First-principles data

Formula, Symmetry, Case, experimental value, Functional, E_form [eV per atom]
monoclinic Ba₇MnNb₄V₄O₂₄, C2, -, -, DFT-HSE06, -2.90
SrAg2Sn2, I4/mmm, -, -, r2SCAN+rVV10, -0.39
BiAsO4, I41/amd, -, BiAsO4 (phase not stated): formation enthalpy -795.21 kJ/mol (298.15 K), DFT-r2SCAN, -1.41
orthorhombic MgCuZn, Imma, -, -, DFT-r2SCAN, -0.21
orthorhombic TlBi₁₆Mg₇O₄₈, Fmmm, -, -, DFT-PBEsol, -1.25
rhombohedral Sc₃TiN₄, R3̄m, -, -, DFT-r2SCAN, -2.12
Ca15Bi32SnO64, Cm, no spin, -, r2SCAN+rVV10, -1.85
OsGa15Si8Te8, C2, -, -, r2SCAN+rVV10, -0.10